interstitial H in the Si3N4/Si(001) interface region, 2.1 Å into the Si from interface 1, bonded to 1 Si at charge +1, bonded to 1 Si at charge -1 by HSE06 (remark: one site in one model; shallow levels aren't counted; its depth differs with its charge) => charge state of lowest formation energy with EF at the silicon valence band edge 1 e, stable charge state at the Si CBM 0.00 e
Si dangling bond back-bonded to three Si atoms near the interface of a Si(001)/SiO2/Al-doped HfO2 stack, 0.7 Å into the Si from interface 1, the upper (001) face of Si against SiO2 by HISS (remark: one site in one model; shallow levels aren't counted) => charge state of lowest formation energy with EF at the silicon valence band edge 1 e, stable charge state at the Si CBM -1 e
a Si vacancy near the interface of SiO2 on Si(001) (model 3), 8.8 Å into the Si from interface 2, at a site bonded to 4 Si by r²SCAN (remark: one site in one model; shallow levels aren't counted; the defect moves or rebonds away from this site) => charge state of lowest formation energy with EF at the silicon valence band edge 0.00 e, stable charge state at the Si CBM -1 e
interstitial H in the Al2O3/Si(001) interface region, 7.9 Å into the Si from interface 2, the lower (001) face of Si against Al2O3, bonded to 2 Si at charge +1, bonded to 1 Si at charge -1 by r²SCAN (remark: one site in one model; shallow levels aren't counted) => charge state of lowest formation energy with EF at the silicon valence band edge 1 e, stable charge state at the Si CBM -1 e